DFT results

compound, symmetry, case, method, remark, result
InZn3Ca4(100), No. 139, 7.8 Å thick film, PBEsol, -, DOS within ~0.2 eV of E_F 0.864 states/eV per atom
Rh2MoTi3(10-10), No. 164, 7.5 Å thick film, GAM, -, DOS within ~0.2 eV of E_F 0.794 states/eV per atom
Zn5Au2Ir(100), No. 139, 8.0 Å thick film, HSE06, -, DOS within ~0.2 eV of E_F 0.220 states/eV per atom
AgPtLa2Mg4, No. 38, -, HSEsol, -, DOS within ~0.2 eV of E_F 0.435 states/eV per atom
InRh2Mg(110), No. 225, 4.4 Å thick film, vdW-DF3-opt1, doubtful, DOS within ~0.2 eV of E_F 1.228 states/eV per atom
Cu8Si, I4/mmm, "(101) surface, 13.1 Å film", PBEsol, -, DOS within ~0.2 eV of E_F 0.296 states/eV per atom
PtSrSb(11-20), No. 187, 6.8 Å thick film, r2SCAN, -, DOS within ~0.2 eV of E_F 0.737 states/eV per atom
AgNiSc2, No. 123, -, r2SCAN, -, DOS within ~0.2 eV of E_F 0.688 states/eV per atom; average v_F 5.167 10⁵ m/s